First-principles data

1. hexagonal titanium monotelluride (TiTe) (P-6m2): DFT-HSE06 theoretical band gap 0.00 eV
2. BaMgInAl2 (Imm2): DFT-r2SCAN electrons per atom (filled shells, Al 3p) 2.6, band centre from the Fermi level (filled shells, Al 3p) -2.35 eV
3. hexagonal La5Al5Sn (P-6m2): DFT-r2SCAN reflectance (450 nm) 56 %, reflectance (550 nm) 56 %, reflectance (633 nm) 56 %, reflectance (650 nm) 56 %
4. orthorhombic BaSc2Se4 (Cmcm): r2SCAN + SOC r2SCAN gap with the coupling 0.77 eV
5. La3AlC3 (Pmma): r2SCAN+rVV10 nearest neighbours (C–C) 1.31 Å, nearest neighbours (Al–C) 2.02 Å, nearest neighbours (La–C) 2.53 Å
6. hexagonal TbAuIn (P-62m): DFT-r2SCAN electrons per atom (filled shells, In 5p) 2.4, band centre from the Fermi level (filled shells, In 5p) -2.78 eV
7. orthorhombic TaIrPd (Cmcm): DFT-r2SCAN states at the Fermi level 0.32 per eV per atom
8. K2MoAs2O9 (P21/c): DFT-r2SCAN electrons per atom (filled shells, K 3p) 6.0, band centre from the valence band top (filled shells, K 3p) -10.57 eV, electrons per atom (filled shells, Mo 4d) 3.4, band centre from the valence band top (filled shells, Mo 4d) -3.94 eV, electrons per atom (filled shells, As 4s) 0.5, band centre from the valence band top (filled shells, As 4s) -8.20 eV